cyclo-C(CF3)CHC(CF3)OSiO adsorbed on Cu(111) / rev-vdW-DF2 / minimum adsorbate–surface Si–Cu distance: 2.24 Å / largest F-C bond length inside the adsorbate: 1.36 Å / longest C-C bond length in the adsorbate: 1.51 Å / largest C-O bond length inside the adsorbate: 1.34 Å / largest O-Si bond length inside the adsorbate: 1.74 Å